With HSE06 on r2SCAN+rVV10 geometries, we obtain for a free-standing (100) slab of nonpolar orthorhombic (Pbcn) Hf0.5Zr0.5O2 with 8 cation layers (pristine surface, alternating planes of hafnium and zirconium, indexed using lattice parameters 4.9, 5.7 and 5.2 Å) (remark: this method missed its lab check; the k-mesh can miss a band edge) a bulk-referenced ionization potential (average of the two surfaces) of 8.67 eV.
With GGA-PBEsol, we obtain for an isolated Ru adatom on a monolayer of Mo grown pseudomorphically on Ru(0001) (remark: not checked against measurements; the added element's arrangement is assumed) a minimum activation energy for surface diffusion by hopping of 0.458 eV.
Calculations on one antimony atom on free-standing monolayer 1H-WSe2 with a vacancy of one tungsten and all its six selenium neighbours with RPBE on r2SCAN+rVV10 geometries (remark: the same calculation in r2SCAN+rVV10 missed its lab check; the empty opening is metastable) yield a binding energy at the most stable site, relative to the free atom (positive = bound) of 5.63 eV and an energy of the lowest-energy site referenced to the adatom on the pristine sheet of -5.71 eV.
Calculations on SiH3N(CH3)2 adsorbed on Mo(111) with detailed balance with unit sticking on RPBE//rev-vdW-DF2 (remark: the same calculation in rev-vdW-DF2 missed its lab check on binding energies; some starts fell apart, so it may be short-lived) yield a log10 of the desorption rate constant in s⁻¹ at 200 °C of 5.6, a log10 of the desorption rate constant in s⁻¹ at 300 °C of 7.7 and a log10 of the desorption rate constant in s⁻¹ at 400 °C of 9.2.
With ωB97M-V//ωB97X-D3(BJ), we obtain for the gas-phase dissociative ionization e⁻ + iPrCpH → iPrCp + H⁺ + 2 e⁻ (parent molecule: 1-isopropylcyclopentadiene) a 0 K thermochemical threshold energy of 16.84 eV.
Calculations on gaseous V(SH)3 (name: tris(sulfanyl)vanadium) with binary-encounter-Bethe (BEB) theory on Hartree-Fock orbitals with an ωB97M-V threshold (remark: not checked against measurements; its ionization threshold is unsure; Hartree-Fock's electronic state may differ from DFT's) yield a total electron ionization cross section at 10 eV of 0.134 Å², a total electron ionization cross section at 12 eV of 0.930 Å², a total electron ionization cross section at 15 eV of 3.18 Å², a total electron ionization cross section at 20 eV of 6.96 Å², a total electron ionization cross section at 30 eV of 11.4 Å² and a total electron ionization cross section at 50 eV of 14.6 Å².
Calculations on a substitutional platinum impurity in Ge (at the measured lattice, charge -2, atom: Ge with 1 Pt at 2.37 Å and 3 Ge at 2.42 to 2.46 Å, 2.4 Å from the defect) with r²SCAN yield a ground-state partial charge on germanium from Bader analysis of 0.19 e and a defect-induced change in the Bader charge on germanium of 0.19 e.
Calculations on tetragonal (P42/nmc) Hf0.5Zr0.5O2 with Fe on 12.5% of the cation sites and compensating vacancies on 3.12% of the O sites (stress-free, one quasi-random Hf14Zr14Fe4O62 cell) with GGA-PBEsol (remark: the same calculation in r2SCAN+rVV10 missed its lab check; the tetragonal cell is distorted, and is tetragonal only on average) yield a mean static dielectric constant at fixed strain of 28.4, a smallest principal value of εr^S (static) of 24.5, an intermediate principal value of the clamped static dielectric tensor of 29.5 and a largest principal low-frequency dielectric constant, clamped (fixed strain) of 31.4.
With scalar-relativistic r2SCAN, we obtain for an isolated system of one neutral cobalt atom and one neutral ruthenium atom (lowest-lying state found, unrestricted orbitals) a mean-square total spin ⟨S²⟩ at a distance of 0.3 Å of 0.75, a mean-square total spin ⟨S²⟩ at a distance of 0.35 Å of 3.75, a mean-square total spin ⟨S²⟩ at a distance of 0.4 Å of 3.75, a mean-square total spin ⟨S²⟩ at a distance of 0.45 Å of 3.76, a mean-square total spin ⟨S²⟩ at a distance of 0.5 Å of 3.76 and a mean-square total spin ⟨S²⟩ at a distance of 0.6 Å of 3.79.
Calculations on anion-substituted WZ ZnO ([Se] = 4.17% of anions) (fully relaxed Zn48O46Se2 supercell) with r2SCAN+rVV10 yield a density ρ of 5.801 g/cc, an effective polar phonon frequency perpendicular to c of 392 cm-1 and an effective polar-mode frequency along the c-axis of 369 cm-1.
Calculations on the reaction CHCHCH* → C2H2* + CH* on Ni(111) with optB88-vdW//rev-vdW-DF2 (remark: not checked against measurements) yield a reaction energy with each species adsorbed separately of -0.23 eV.
Calculations on the gas-phase reaction SEt2 → SHEt + C2H4 with CCSD(T)//PBE0-D3(BJ) (remark: not checked against measurements) yield a Δ‡H at 298 K (one step) of 274.5 kJ/mol.
With HSE06-D3(BJ)//r2SCAN+rVV10, we obtain for the etch step *Al + *OH + HF(g) + NH3(g) → *Al-F + H2O(g) + NH3(g) (HF turning OH into H2O, with NH3 as the proton's relay) on hydroxylated (0001) surface of α-Al2O3 with a bridging OH density of 15.3 nm⁻² (1.37 nm^2 surface supercell) (remark: not checked against measurements) a total adsorption energy of both molecules before reaction, negative if bound of -1.26 eV and an energy of reaction at the most favorable site found, from isolated reactants to desorbed products of -0.66 eV.
With GGA-PBEsol, we obtain for the close-packed ledge of type A, with a fourfold microfacet, on (111)-oriented surfaces of Rh [Fm-3m] (10-fold coordinated Rh atom (neighbors within 3.20 Å) on the stepped (557) surface with 13.1 Å wide terraces and unreconstructed single-layer steps) a displacement Δz from the ideal bulk site along the outward normal of the vicinal surface of 0.04 Å, a mean bond strain with respect to the bulk crystal of 0.0 % and an εd − EF (occupied states only) of -2.68 eV.
With rev-vdW-DF2, we obtain for the surface dissociation step AlF2I* + * → AlFI* + F* on Al/Ni-terminated NiAl(110) (remark: this method missed its lab check; the top lies below the separated reactants or products) an apparent activation barrier, referenced to the gas-phase reactant of -1.31 eV.
Calculations on the decomposition of surface-bound AlCl3 to surface-bound AlCl2 and chlorine adatom on Cu(111) with RPBE//rev-vdW-DF2 (remark: this method puts whole depositions too far uphill) yield a reaction energy with each species adsorbed separately of 0.16 eV.
With r2SCAN-D4//ωB97X-D3(BJ), we obtain for the gas-phase ion-pair formation e⁻ + SrO → Sr⁺ + O⁻ + e⁻ (remark: not checked against measurements) a 0 K thermochemical threshold energy of 8.72 eV.
Calculations on Si replacing Ti in the TiN(001)/m-HfO2(010)/TiN(001) stack with 3.7 additional O per square nanometre (site in the electrode's interface layer (interface 1), CN(N) = 5, CN(O) = 1, 9.4×10¹³ cm⁻²) with HSE06 (remark: one site in one model) yield a Bader effective charge of the Si atom (negative = electrons gained) of 3.11 e.
With r²SCAN, we obtain for a Ga atom (neighbours O at 1.79, 1.85, 1.90 and 1.93 Å; nearest metal Ga at 2.71 Å; 3.42 Å from the defect) at an O vacancy (charge +2; the missing O was bonded to 3 Ga; nearest metals Ga at 1.8 Å, Ga at 2.2 Å, Ga at 2.4 Å, Ga at 2.4 Å and Ga at 3.2 Å) in Ga2O3 in the amorphous phase (remark: such values missed their lab check; a learned potential made the glass; includes a lasting rearrangement of the glass) a ⁷¹Ga C_Q of 24.4 MHz and an EFG asymmetry parameter η of 0.64.
Calculations on a slab model of the orthorhombic Pca21 HfO2 (001) surface (free-standing, 6 cation layers) (bulk P ∥ c, 1×2 cell, 2 × [OH⁻(ads) on the +P face, H⁺(ads) on the −P face] + 2 La_Hf + 1 V_O per 52 Å² cell, central layers doped) with r2SCAN+rVV10 (remark: not checked against measurements; the doped film is only metastable) yield a mean effective co-ordination number of lanthanum of 6.0, an avg. bond length (La) of 2.373 Å, a ⟨q_Bader⟩ of La of 2.12 e, a distance between the two closest La atoms of 3.55 Å, a minimum La–oxygen vacancy separation of 1.79 Å and an average bond vector change in regions remote from the dopants of 0.16 Å.
With LAK, we obtain for Sn2Au4K [I-4c2] (cell and coordinates from the r²SCAN meta-GGA) a (ρ₀λ)_a, constant mean free path of 23.2 ×10⁻¹⁶ Ω m², a ρ₀λ product along c (constant mean free path approximation) of 13.3 ×10⁻¹⁶ Ω m² and a resistivity-mean free path product ρλ in the constant-λ approximation (from the orientationally averaged conductivity) of 18.6 ×10⁻¹⁶ Ω m².
Calculations on an oxygen divacancy in monoclinic HfO2 [P21/c] (charge 0, on the O site with 4 Hf at 2.14 to 2.25 Å, atom: O with 4 Hf at 2.11 to 2.29 Å, 2.5 Å from the defect) with PBEsol ΔSCF on r2SCAN geometries (remark: such values missed their lab check) yield an O 1s binding energy shift with respect to the corresponding site in the pristine bulk of 0.06 eV and an O 1s core-level shift with respect to the site-averaged pristine bulk value of 0.30 eV.
With r2SCAN+rVV10, we obtain for NMe3 adsorbed on hydroxylated monoclinic ZrO2(-111), with 4.5 bridging OH per nm² (adsorbed as the whole molecule, 0.75 per square nanometre) a Bader net charge on the adsorbed molecule or its fragments of 0.04 e and a vacuum level shift ΔE_vac due to adsorption of -0.30 eV.
Calculations on rearranged amorphous SiO2 with free OH groups after adsorption of 2.8 HF/nm² (1.45 nm^2 surface supercell) with r2SCAN+rVV10 (remark: a rebuilt layer, which a real surface needn't reach; from a provisional projection; one patch of a glass that a learned potential made) yield a mean ICOHP of the intact O–Si back bonds before modification, for surface O bonded to 1 H of the added atoms of -8.92 eV and a mean ICOHP of the intact O–Si back bonds after modification, for surface O bonded to 1 added H of -9.48 eV.
Calculations on CuScGe [P-62m] (cell and coordinates from the r²SCAN meta-GGA) with r2SCAN with spin–orbit coupling + Boltzmann transport with a constant mean free path (remark: not checked against measurements) yield a transverse orbital magnetoresistance Δρ/ρ at Bλ = 100 T nm (averaged over three axes) of 1.1 %, a transverse orbital magnetoresistance Δρ/ρ at Bλ = 1000 T nm (averaged over three axes) of 61 %, an orbital LMR at B × MFP = 100 T nm (mean of three axes) of 0.33 % and an orbital LMR at B × MFP = 1000 T nm (mean of three axes) of 10 %.
Calculations on wurtzite ZnS with Ca on 16.7% of the cation sites (stress-free, one quasi-random Zn40Ca8S48 cell) with r2SCAN+rVV10 (remark: the same calculation in HSE06 missed its lab check) yield a calculated VBM–CBM gap (counting any defect levels) of 2.76 eV.
With r2SCAN+rVV10, we obtain for a tetragonal P4mm KNbO3(001) ferroelectric capacitor with Al(001) electrodes under short-circuit boundary conditions (16 cation planes thick, ending in NbO2 below and KO above, fcc Al strained to fit the film, abrupt single-domain model, polarized away from the top interface, planes counted from the interface that the polarization points away from) (remark: not checked against measurements; an electrode reconstructed) a cation–anion polar displacement along the film normal in cation plane 1 of 0.32 Å, a cation–anion polar displacement along the film normal in cation plane 2 of 0.09 Å, a cation–anion polar displacement along the film normal in cation plane 3 of 0.09 Å, a cation–anion polar displacement along the film normal in cation plane 4 of 0.12 Å, a cation–anion polar displacement along the film normal in cation plane 5 of 0.07 Å and a cation–anion polar displacement along the film normal in cation plane 6 of 0.12 Å.
Calculations on GaAs (F-43m) with C replacing 3.7% of the Ga atoms (8.1×10²⁰ cm⁻³) (periodically repeated neutral dopants, lattice constants fixed at the undoped r2SCAN values, no SOC) with LAK on r2SCAN geometries (remark: not checked against measurements; the conduction band edge is ill-defined) yield an energy shift on doping of the lowest component of the split conduction band minimum of -1.265 eV, a Bloch spectral weight of the lowest-lying level of the split CB edge of 20 %, a ΔE of the second-lowest split CBM level (doped minus undoped) of 0.134 eV and a spectral weight of the first excited sublevel of the split conduction band minimum (CBM) of 75 %.
With a collision-limit estimate on CCSD(T)//PBE0-D3(BJ) with Lindemann falloff, we obtain for the gas-phase reaction CH3NHCH2CH2N(CH3)CH3 → CH3NHCH2CH2NCH3 + CH3 (remark: not checked against measurements) an upper-limit log10 k (k in s⁻¹) at 300 °C with 100 Pa of N2 as bath gas of -9.2.
Calculations on tetragonal (P42/nmc) ZrO2 with Cr on 18.8% of the cation sites and compensating vacancies on 4.69% of the O sites (stress-free, one quasi-random Zr26Cr6O61 cell) with HSE06 (remark: not checked against measurements; the tetragonal cell is distorted, and is tetragonal only on average) yield a calculated VBM–CBM gap (counting any defect levels) of 3.57 eV.
Calculations on the reaction Si2H6(g) → Si2H5* + H* (dissociative adsorption) at the two atoms of one dimer (bare Si and bare Si) on clean Si(001)-(2×1) surface with one As substituted just below the reaction site (periodic surface cell, 2.36 nm²) with r2SCAN+rVV10 yield a ZPE contribution to the surface reaction barrier Ea, referenced to the adsorbed reactant of -0.02 eV, a ZPE correction to the transition state energy, referenced to the separated reactants of 0.00 eV, a ZPE(adsorbed state before reaction) − ZPE(separated reactants) of 0.02 eV and a zero-point correction to ΔE_rxn, from the separated reactants to the product of 0.04 eV.
Calculations on randomly distributed Si vacancies in Mo5Si3 [I4/mcm] (Si-site fraction 17%, overall site fraction 6.2/100, no phonons, direction-averaged) with r2SCAN + Kubo-Greenwood on PBEsol geometries (remark: not checked against measurements; may be somewhat high, as the method gives the perfect crystal a resistivity too) yield a ρ_res of 93.5 μΩ-cm and a specific residual resistivity of the defects ρ0/c of 15 μΩ cm per % of sites.